Simulation summary

Formula; System; Theory; Remark; Quadrupole coupling C_Q of ⁶⁷Zn [MHz]; Field-gradient asymmetry η
amorphous InGaZnO4 of low density (5.24 g/cm³); Zn atom (bonded to 4 O at 1.96 to 2.01 Å), defect-free, quenched sample 7; r2SCAN; "such values missed their lab check; a learned potential made the glass; the sign means little, as η is near 1"; 15.6; 0.98